First-principles data

Q: What does MS2 give for HfTeSe4 (No. 12) (remark: doubtful: it includes the strain energy of another functional's geometry)?
A: The formation enthalpy is -0.68 eV atom⁻¹.

Q: What does SCAN give for TiCoPtAl (No. 216)?
A: The formation enthalpy is -1.11 eV atom⁻¹.

Task: estimate the r2SCAN result for MnBi2O6 (No. 162) (remark: not the ground state).
Answer: formation enthalpy -1.14 eV atom⁻¹

Q: What does SOGGA give for Pt4PdNi (Cmmm) (remark: doubtful: it includes the strain energy of another functional's geometry)?
A: The formation enthalpy is 0.06 eV atom⁻¹.

Task: estimate the r²SCAN+D3(BJ) result for Sc5SbTe4 (No. 71).
Answer: formation enthalpy -1.30 eV atom⁻¹

Q: What does PBEsol+D3 give for H2CdF4 (No. 12) (remark: doubtful: it includes the strain energy of another functional's geometry)?
A: The formation enthalpy is -1.88 eV atom⁻¹.

Q: What does r2SCAN give for Mn6ZnSn (No. 187) (remark: not the ground state; doubtful: it includes the strain energy of another functional's geometry)?
A: The formation enthalpy is 0.35 eV atom⁻¹.

Q: What does SOGGA give for Hf4Si2CO (No. 164)?
A: The formation enthalpy is -1.18 eV atom⁻¹.

Q: What does PET-MAD-S 1.6 (machine-learned potential) give for LaSnHfAs3 (No. 11)?
A: The formation enthalpy is -0.94 eV atom⁻¹.

Task: estimate the r2SCAN result for CdPbAs2 (No. 122).
Answer: formation enthalpy -0.07 eV atom⁻¹

Q: What does PBEsol give for CoMnNi4 (Pm)?
A: The formation enthalpy is 0.02 eV atom⁻¹.

Q: What does HSE06 give for Hf9Cd3CN2 (P-3m1) (remark: doubtful: it includes the strain energy of another functional's geometry)?
A: The formation enthalpy is -0.64 eV atom⁻¹.

Task: estimate the rev-vdW-DF2 result for BiAs7Se12 (No. 6) (remark: doubtful: it includes the strain energy of another functional's geometry).
Answer: formation enthalpy -0.10 eV atom⁻¹

Task: estimate the MACE-MPA-0 (machine-learned potential) result for Zr2CoPtCu2Al2 (No. 115).
Answer: formation enthalpy -0.56 eV atom⁻¹

Q: What does PET-OMat-S (machine-learned potential) give for AlCu7 (P2/m)?
A: The formation enthalpy is -0.07 eV atom⁻¹.

Q: What does HSE06 give for Ag2B (No. 194)?
A: The formation enthalpy is 0.86 eV atom⁻¹.

Task: estimate the PBEsol result for TaCu (No. 221).
Answer: formation enthalpy 0.19 eV atom⁻¹

Task: estimate the r2SCAN result for Nb2MoO8 (Cmm2).
Answer: formation enthalpy -2.62 eV atom⁻¹

Q: What does rSCAN give for MnFe (No. 164) (remark: doubtful: it includes the strain energy of another functional's geometry)?
A: The formation enthalpy is 0.58 eV atom⁻¹.

Q: What does RPA@r²SCAN give for TaIr3 (No. 139)?
A: The formation enthalpy is -0.66 eV atom⁻¹.

Task: estimate the r2SCAN result for Bi4SnTe4 (No. 12).
Answer: formation enthalpy -0.14 eV atom⁻¹

Task: estimate the SevenNet-0 (machine-learned potential) result for Y2ScIrIn3Sn2 (Amm2) (remark: doubtful: it relaxed to a cell whose proportions differ from the given one's by over 8%).
Answer: formation enthalpy -0.61 eV atom⁻¹

Q: What does SevenNet-l3i5 (machine-learned potential) give for V3Pt (Pm-3m)?
A: The formation enthalpy is -0.29 eV atom⁻¹.

Task: estimate the MS-B86bl result for TiTa2SnC4 (No. 160) (remark: doubtful: it includes the strain energy of another functional's geometry).
Answer: formation enthalpy -0.13 eV atom⁻¹